formula; symmetry; method; result
AgPH2Se2; C2/m, No. 12; r2SCAN+rVV10 shifted to the HSE06 gap; "refractive index at long wavelengths 2.41; electronic permittivity 5.80; refractive index at 589 nm 2.59; birefringence at long wavelengths 0.332; birefringence at 589 nm 0.421; onset of direct absorption at 1 per μm 2.69 eV"
Mg2NbBO6; Pnma, No. 62; r²SCAN; "electron mass (along c) 3.8 m_e; electron mass (along b) 6.5 m_e; electron mass (along a) 7.1 m_e"
Na5HgF8; I-4, No. 82; r2SCAN shifted to the HSE06 gap; "computed onset above band gap 0.05 eV; onset of direct absorption at 10 per μm 1.85 eV; direct absorption at 589 nm 23 per μm; efficiency of an ideal solar cell 0.5 μm thick by direct absorption 25.3 %"
La2Sn; I4/mmm, No. 139; r²SCAN; "permittivity at 633 nm (ε1) 2.9; permittivity at 633 nm (ε2) 23"
ScNbSb; Pnma; r²SCAN; "quadrupole coupling size (Nb) 37.4 MHz; highest NQR line (Nb) 6.13 MHz; field gradient Vzz (Sb) 5.14 ×10²¹ V/m²; field gradient's asymmetry (Sb) 0.58; quadrupole coupling size (Sb) 67.5 MHz; highest NQR line (Sb) 19.1 MHz"
Na4CaGe2Se6; C2; r2SCAN+rVV10; "energy above hull 0.0 meV/atom; cohesive energy 3.57 eV/atom; density 3.86 g/cm³"
CoRuRh6; P4/mmm, No. 123; r²SCAN; bulk modulus 273 GPa
Ba5Ni; Cm, No. 8; r²SCAN; "mean Bader charge (Ba) 0.35 e; mean Bader charge (Ni) -1.77 e"
Fe2IrSi; Immm; r²SCAN; "magnetisation 1.30 T; spin polarisation at Fermi level -26 %"
Ac2Al2Ge; Cmcm, No. 63; r²SCAN; "electrons per atom (filled shells, Ac 6d) 2.2; band centre from the Fermi level (filled shells, Ac 6d) -1.96 eV; electrons per atom (filled shells, Ac 5f) 0.3; band centre from the Fermi level (filled shells, Ac 5f) -2.56 eV; electrons per atom (filled shells, Al 3p) 2.1; band centre from the Fermi level (filled shells, Al 3p) -2.47 eV"
lithium terbium polyphosphate; C2/c, No. 15; r²SCAN; bulk modulus 61 GPa
K6NiCl8; Fm-3m; r2SCAN+U+rVV10; volume 30 Å³ per atom
Sc3Mn2Ge3; P63/mcm; r²SCAN; "nearest neighbours (Sc–Ge) 2.72 Å; nearest neighbours (Mn–Mn) 2.74 Å"
Sr2As; Pnnm, No. 58; r2SCAN+rVV10; "field gradient Vzz (Sr) 8.71 ×10²¹ V/m²; field gradient's asymmetry (Sr) 0.97; quadrupole coupling size (Sr) 64.2 MHz; highest NQR line (Sr) 9.84 MHz; field gradient Vzz (As) -3.71 ×10²¹ V/m²; field gradient's asymmetry (As) 0.66"
Ta5Nb4Pt; P4/mmm, No. 123; r²SCAN; "mean Bader charge (Ta) 0.21 e; mean Bader charge (Nb) 0.13 e; mean Bader charge (Pt) -1.59 e"
Ta4CrSi3; I4/mcm, No. 140; r²SCAN; "elastic constant (C11) 382 GPa; elastic constant (C12) 142 GPa; elastic constant (C13) 105 GPa; elastic constant (C33) 389 GPa; elastic constant (C44) 93.5 GPa; elastic constant (C66) 152 GPa"